First-principles data

Formula & Symmetry & Method & Reduction in cohesive energy by diffusion Monte Carlo [eV per atom] \\
\hline
IO2 & C2 & derived from diffusion Monte Carlo on cohesion (with LDA's fixed nodes, against r²SCAN+rVV10) & 0.29 \\